First-principles data

Task: estimate the PBE0-D3(BJ)/SMD//B3LYP-D4 result for aqueous-phase scission of the silicon–germanium bond in Si(GeH<sub>3</sub>)<sub>2</sub>(OH)-GeH<sub>3</sub> (a molecular model for SiGe) by the HF<sub>2</sub>⁻ ion (3 further explicit waters, etchant at 1 mol/L, associative path) (remark: this method missed its lab check).
Answer: ΔG(separated reactants → product complex) at 25 °C -47.1 kJ/mol

Task: estimate the DLPNO-CCSD(T)/CBS//B3LYP-D4 plus ωB97M-V/SMD solvation result for H<sub>3</sub>O⁺-mediated Si–N hydrolysis in the SiN_x cluster model Si(NH<sub>2</sub>)(OH)<sub>2</sub>-NH<sub>2</sub> in aqueous acid (3 further explicit waters, etchant at 1 mol/L, associative path) (remark: this method missed its lab check).
Answer: ΔG(separated reactants → product complex) at 25 °C -95.4 kJ/mol

Task: estimate the ωB97M-V/C-PCM//B3LYP-D4 result for the aqueous-phase reaction of OH⁻ with SiF<sub>3</sub>-Si(SiH<sub>3</sub>)<sub>3</sub> (Si cluster model) that breaks the Si-Si bond (3 further explicit waters, etchant at 1 mol/L, associative path) (remark: this method missed its lab check).
Answer: ΔG(separated reactants → product complex) at 25 °C -168.3 kJ/mol

Task: estimate the r2SCAN-D4/SMD//B3LYP-D4 result for H<sub>3</sub>PO<sub>4</sub>-induced Si–O bond scission of the Si(OH)<sub>3</sub>-OB(OH)<sub>3</sub>⁻ anion, a cluster model for borosilicate glass, in water (3 further explicit waters, etchant at 1 mol/L, associative path) (remark: this method missed its lab check).
Answer: ΔG(separated reactants → product complex) at 25 °C -19.0 kJ/mol

Q: What does r2SCAN-D4/SMD//B3LYP-D4 give for OH⁻ attack on Ge(OH)<sub>3</sub>-H in water leading to Ge–H cleavage (3 further explicit waters, etchant at 1 mol/L, associative path) (remark: this method missed its lab check)?
A: The ΔG(separated reactants → product complex) at 25 °C is -23.6 kJ/mol.

Q: What does PBE0-D3(BJ)/SMD//B3LYP-D4 give for the aqueous reaction of the HF<sub>2</sub>⁻ ion with Ge(OH)<sub>3</sub>-NH<sub>2</sub> (a model cluster for the oxidised surface of germanium nitride) that breaks the Ge–N bond (3 further explicit waters, etchant at 1 mol/L, associative path) (remark: this method missed its lab check)?
A: The ΔG(separated reactants → product complex) at 25 °C is -14.6 kJ/mol.

Q: What does ωB97M-V/SMD//B3LYP-D4 give for H<sub>3</sub>O⁺-mediated Si–N hydrolysis in the SiN_x cluster model SiF<sub>3</sub>-NH<sub>2</sub> in aqueous acid (3 further explicit waters, etchant at 1 mol/L, associative path) (remark: this method missed its lab check; probably too high, as the hydronium must stay beside the bond)?
A: The ΔG(separated reactants → product complex) at 25 °C is -56.2 kJ/mol.

Q: What does PBE0-D3(BJ)/SMD//B3LYP-D4 give for the reaction of HF with Ti(OH)<sub>2</sub>F–OTi(OH)<sub>3</sub> (model compound for TiO<sub>2</sub>) that cleaves the Ti–O linkage in aqueous solution (3 further explicit waters, etchant at 1 mol/L, a path on which the metal first binds the new group) (remark: this method missed its lab check; includes the metal's uptake of water; the metal may hold too few waters; forms with a further bridge, which can be much lower, were left out)?
A: The ΔG(separated reactants → product complex) at 25 °C is -4.7 kJ/mol.

Task: estimate the LC-ωPBE-D3(BJ)/SMD//B3LYP-D4 result for the Si-Si cleavage reaction between F⁻(aq) and the Si(OH)<sub>3</sub>-SiH<sub>3</sub> cluster model of silicon (4 further explicit waters, etchant at 1 mol/L, associative path) (remark: this method missed its lab check).
Answer: ΔG(separated reactants → product complex) at 25 °C -78.5 kJ/mol

Q: What does r2SCAN-D4/SMD//B3LYP-D4 give for the reaction of H<sub>2</sub>SO<sub>4</sub> with WO<sub>2</sub>(OH)–OWO<sub>2</sub>OH (model compound for WO<sub>3</sub>) that cleaves the W–O linkage in aqueous solution (3 further explicit waters, etchant at 1 mol/L, its parts already together, a path on which the metal first binds the new group) (remark: this method missed its lab check; includes the metal's uptake of water; the metal may hold too few waters; forms with a further bridge, which can be much lower, were left out)?
A: The ΔG(separated reactants → product complex) at 25 °C is -0.7 kJ/mol.

Task: estimate the PBE0-D3(BJ)/SMD//B3LYP-D4 result for the aqueous cleavage of the Sn-O bond of Sn(OH)3-OGa(OH)2(H2O) (a cluster model of an oxide of In, Ga, Zn or Sn, such as IGZO or ITO) by oxalic acid (3 further explicit waters, etchant at 1 mol/L, a path on which the metal first binds the new group) (remark: this method missed its lab check; includes the metal's uptake of water; the metal may hold too few waters; forms with a further bridge, which can be much lower, were left out).
Answer: ΔG(separated reactants → product complex) at 25 °C -98.4 kJ/mol

Task: estimate the DLPNO-CCSD(T)/CBS//B3LYP-D4 plus ωB97M-V/SMD solvation result for the aqueous cleavage of the Ge-Si bond of GeH2(OH)-SiH3 (a cluster model of SiGe) by OH⁻ (3 further explicit waters, etchant at 1 mol/L, associative path) (remark: this method missed its lab check).
Answer: ΔG(separated reactants → product complex) at 25 °C -3.8 kJ/mol

Task: estimate the ωB97M-V/C-PCM//B3LYP-D4 result for the aqueous cleavage of the Si-O bond of Si(OH)-O at a corner of the prism Si6O9, on the edge between its two triangles, whose other corners bear H (a cluster model of SiO2) by water (helped by H3PO4) (3 further explicit waters, etchant at 1 mol/L, associative path) (remark: this method missed its lab check).
Answer: ΔG(separated reactants → product complex) at 25 °C 49.5 kJ/mol

Q: What does ωB97M-V/SMD//B3LYP-D4 give for Si–Si backbond rupture by OH⁻ in an aqueous medium at a Si(100) site modeled as Si(OH)F-Si on an edge of a Si10 cage with H termination (3 further explicit waters, etchant at 1 mol/L, associative path) (remark: this method missed its lab check)?
A: The ΔG(separated reactants → product complex) at 25 °C is -116.5 kJ/mol.

Q: What does PBE0-D3(BJ)/SMD//B3LYP-D4 give for the aqueous cleavage of the In-As bond of InCl2(H2O)-AsH2 (a cluster model of InAs) by HBr (3 further explicit waters, etchant at 1 mol/L, its parts already together, a path on which the metal first binds the new group) (remark: this method missed its lab check; includes the metal's uptake of water; the metal may hold too few waters)?
A: The ΔG(separated reactants → product complex) at 25 °C is 11.4 kJ/mol.

Task: estimate the LC-ωPBE-D3(BJ)/SMD//B3LYP-D4 result for the reaction of H<sub>2</sub>SO<sub>4</sub> with In(OH)<sub>2</sub>(H<sub>2</sub>O)–PH<sub>2</sub> (model compound for InP) that cleaves the In–P linkage in aqueous solution (3 further explicit waters, etchant at 1 mol/L, its parts already together, a path on which the metal first binds the new group) (remark: this method missed its lab check; includes the metal's uptake of water; the metal may hold too few waters).
Answer: ΔG(separated reactants → product complex) at 25 °C -74.7 kJ/mol

Task: estimate the PBE0-D3(BJ)/SMD//B3LYP-D4 result for the aqueous cleavage of the Si-Si bond of SiH3-SiH3 (a cluster model of silicon) by F⁻ with NH4⁺ (3 further explicit waters, etchant at 1 mol/L, its parts already together, associative path) (remark: this method missed its lab check).
Answer: ΔG(separated reactants → product complex) at 25 °C -18.8 kJ/mol

Q: What does LC-ωPBE-D3(BJ)/SMD//B3LYP-D4 give for the aqueous cleavage of the Si-O bond of Si(OSi(OH)3)2F-OSi(OH)3 (a cluster model of SiO2) by HF (3 further explicit waters, etchant at 1 mol/L, associative path) (remark: this method missed its lab check)?
A: The ΔG(separated reactants → product complex) at 25 °C is 19.2 kJ/mol.

Q: What does ωB97M-V/SMD//B3LYP-D4 give for the reaction Si(OH)<sub>3</sub>-OZr(OH)<sub>3</sub> + HF<sub>2</sub>⁻ (aqueous Si–O cleavage, Zr silicate cluster model) (3 further explicit waters, etchant at 1 mol/L, associative path) (remark: this method missed its lab check; includes the metal's uptake of water; the metal may hold too few waters; forms with a further bridge, which can be much lower, were left out)?
A: The ΔG(separated reactants → product complex) at 25 °C is -39.5 kJ/mol.

Q: What does ωB97M-V/C-PCM//B3LYP-D4 give for the reaction of H<sub>3</sub>PO<sub>4</sub> with Ge(OH)<sub>3</sub>–OGeH<sub>3</sub> (model compound for GeO<sub>2</sub>) that cleaves the Ge–O linkage in aqueous solution (3 further explicit waters, etchant at 1 mol/L, associative path) (remark: this method missed its lab check)?
A: The ΔG(separated reactants → product complex) at 25 °C is 18.4 kJ/mol.

Task: estimate the DLPNO-CCSD(T)/CBS//B3LYP-D4 plus ωB97M-V/SMD solvation result for the aqueous cleavage of the Si-N bond of Si(NH2)(OH)2-NHSiH3 (a cluster model of silicon nitride) by HF (3 further explicit waters, etchant at 1 mol/L, associative path) (remark: this method missed its lab check).
Answer: ΔG(separated reactants → product complex) at 25 °C -76.0 kJ/mol

Q: What does ωB97M-V/C-PCM//B3LYP-D4 give for aqueous-phase oxidative attack of H<sub>2</sub>O<sub>2</sub> on the Ge–Ge bond of a GeF<sub>3</sub>-GeH<sub>3</sub> cluster representing germanium (3 further explicit waters, etchant at 1 mol/L, multistep oxidation) (remark: this method missed its lab check)?
A: The ΔG(separated reactants → product complex) at 25 °C is -373.8 kJ/mol.

Q: What does ωB97M-V/SMD//B3LYP-D4 give for H<sub>3</sub>PO<sub>4</sub>-induced Si–N scission of Si(OSiH<sub>3</sub>)<sub>2</sub>(NH<sub>2</sub>)-NHSiH<sub>3</sub> (SiON cluster model) in water (3 further explicit waters, etchant at 1 mol/L, associative path) (remark: this method missed its lab check)?
A: The ΔG(separated reactants → product complex) at 25 °C is -28.7 kJ/mol.

Task: estimate the r2SCAN-D4/SMD//B3LYP-D4 result for the aqueous cleavage of the Si-O bond of Si(OH)3-OAl(OH)3⁻ (a cluster model of a silicate of Al) by HF2⁻ (3 further explicit waters, etchant at 1 mol/L, associative path) (remark: this method missed its lab check; continuum solvation is poor at so high a charge; includes the metal's uptake of water; the metal may hold too few waters; forms with a further bridge, which can be much lower, were left out).
Answer: ΔG(separated reactants → product complex) at 25 °C 2.6 kJ/mol

Task: estimate the PBE0-D3(BJ)/SMD//B3LYP-D4 result for the HF-mediated splitting of the In–O bond in the In(OH)<sub>2</sub>(H<sub>2</sub>O)-OSi(OH)<sub>3</sub> cluster model of indium silicate in aqueous media (3 further explicit waters, etchant at 1 mol/L, a path on which the metal first binds the new group) (remark: this method missed its lab check; includes the metal's uptake of water; the metal may hold too few waters; forms with a further bridge, which can be much lower, were left out).
Answer: ΔG(separated reactants → product complex) at 25 °C -34.9 kJ/mol

Task: estimate the LC-ωPBE-D3(BJ)/SMD//B3LYP-D4 result for the aqueous cleavage of the Si-O bond of SiF2-O in the ring SiF2O(SiH2O)3 (a cluster model of SiO2) by water (3 further explicit waters, in pure water, associative path) (remark: this method missed its lab check).
Answer: ΔG(separated reactants → product complex) at 25 °C 23.1 kJ/mol

Task: estimate the ωB97M-V/C-PCM//B3LYP-D4 result for aqueous-phase scission of the aluminum–oxygen bond in AlF<sub>2</sub>(H<sub>2</sub>O)-OAl(OH)<sub>2</sub>(H<sub>2</sub>O) (a molecular model for Al<sub>2</sub>O<sub>3</sub>) by the HF<sub>2</sub>⁻ ion (3 further explicit waters, etchant at 1 mol/L, a path on which the metal first binds the new group) (remark: this method missed its lab check; includes the metal's uptake of water; the metal may hold too few waters; forms with a further bridge, which can be much lower, were left out).
Answer: ΔG(separated reactants → product complex) at 25 °C -63.6 kJ/mol

Task: estimate the r2SCAN-D4/SMD//B3LYP-D4 result for the aqueous cleavage of the Al-O bond of Al(OH)2(H2O)-OSi(OH)3 (a cluster model of a silicate of Al) by HCl (3 further explicit waters, etchant at 1 mol/L, its parts already together, a path on which the metal first binds the new group) (remark: this method missed its lab check; includes the metal's uptake of water; the metal may hold too few waters; forms with a further bridge, which can be much lower, were left out).
Answer: ΔG(separated reactants → product complex) at 25 °C -12.5 kJ/mol

Q: What does LC-ωPBE-D3(BJ)/SMD//B3LYP-D4 give for the reaction of HF with Si(OH)<sub>2</sub>F–OSi(OH)<sub>3</sub> (model compound for SiO<sub>2</sub>) that cleaves the Si–O linkage in aqueous solution (3 further explicit waters, etchant at 1 mol/L, associative path) (remark: this method missed its lab check)?
A: The ΔG(separated reactants → product complex) at 25 °C is 21.7 kJ/mol.

Q: What does ωB97M-V/SMD//B3LYP-D4 give for Si–N bond cleavage by HF together with H<sub>3</sub>O⁺ in the silicon nitride cluster model Si(NHSiH<sub>3</sub>)<sub>3</sub>-NH<sub>2</sub> in aqueous solution (3 further explicit waters, etchant at 1 mol/L, its parts already together, associative path) (remark: this method missed its lab check)?
A: The ΔG(separated reactants → product complex) at 25 °C is -108.0 kJ/mol.

Task: estimate the ωB97M-V/C-PCM//B3LYP-D4 result for the reaction of the F⁻ anion with Ge(SiH<sub>3</sub>)(OH)<sub>2</sub>–SiH<sub>3</sub> (model compound for SiGe) that cleaves the Ge–Si linkage in water (4 further explicit waters, etchant at 1 mol/L, associative path) (remark: this method missed its lab check).
Answer: ΔG(separated reactants → product complex) at 25 °C -7.8 kJ/mol

Task: estimate the PBE0-D3(BJ)/SMD//B3LYP-D4 result for Si–O bond cleavage in Si(OSiH<sub>3</sub>)<sub>2</sub>(OH)-OSiH<sub>3</sub> (SiO<sub>2</sub> cluster model) by HF with HCl in aqueous solution (3 further explicit waters, etchant at 1 mol/L, its parts already together, associative path) (remark: this method missed its lab check).
Answer: ΔG(separated reactants → product complex) at 25 °C 11.5 kJ/mol